- Ga6Ni5 in C2/m, neutral oxygen interstitial (O_i), 33 atoms per supercell: GAM D(E) averaged from about 0.4 eV below to about 0.4 eV above EF 0.394 states/eV per atom
- MoN4U in P4/mmm: HSE06 D(E) averaged from about 0.4 eV below to about 0.4 eV above EF 0.267 states/eV per atom